| Formula | Space group | System | Functional | Remark | Formation energy [eV] |
|---|---|---|---|---|---|
| ordered PtS0.4Se1.6 | P-3m1 | Se(S)^0, 45-atom cell, from the pure elements | optB88-vdW | doubtful: it includes the strain energy of another functional's geometry | 0.4 |
| ordered GaSe0.5S0.5 | - | S(Se)^0 in a sheet, 48-atom cell, from the pure elements | DFT (PBE) | - | -0.1 |
| ordered GaSe0.625S0.375 | - | Va(S)^0 (site 1 of 3) in a sheet, 32-atom cell, from the pure elements | PBEsol+D3(BJ) | doubtful: it includes the strain energy of another functional's geometry | 3.2 |
| ordered In0.4Ga0.6Sb | C2 | In(Ga)^0 (site 1 of 2), 30-atom cell, from the pure elements | PBE+D3 | doubtful: it includes the strain energy of another functional's geometry | 0.2 |
| t-HfO2 | - | Hf(i)^0, under -3% of biaxial strain in the (001) plane, 24-atom cell, O-rich | LAK | doubtful: it includes the strain energy of another functional's geometry | 19.8 |
| In3GaSe3S | P3m1 | H(i)^0, 32-atom cell, from the pure elements | PBE+D3(BJ) | doubtful | 1.2 |
| Hf2ZrTiO8 | Pm | neutral Hf vacancy (site 1 of 2), 24-atom cell, from the pure elements | DFT (PBE) | - | 15.9 |
| ordered Hf0.8Zr0.2N | R-3m | Va(N)^0 (site 3 of 3), 30-atom cell, from the pure elements | DFT (PBE) | - | 3.1 |
| 2H-CuAlO2 | P63/mmc | Va(O)^0, 32-atom cell, from the pure elements | MACE-MPA-0 (machine-learned potential) | - | 6.1 |
| Hf2CO | R-3m | N(i)^0, 28-atom cell, from the pure elements | DFT (PBEsol) | doubtful | -1.2 |
| MgZnO2 | R-3m | neutral Mg-on-Zn antisite, 64-atom cell, from the pure elements | PBEsol+D3(BJ) | doubtful: it includes the strain energy of another functional's geometry | -3.1 |
| In3GaTe2Se2 | P3m1 | Se(Te)^0 (next to 3 In), 32-atom cell, from the pure elements | SevenNet-l3i5+D3(BJ) (machine-learned potential) | - | -0.5 |